Computed values

With RPA@r2SCAN, we obtain for BCHf (P6̄m2, hexagonal) (remark: doubtful: the cell and its end members may not have kept one structure) a mixing enthalpy with respect to P6/mmm HfB₂ and P6/mmm HfC₂ of 159.2 meV per atom.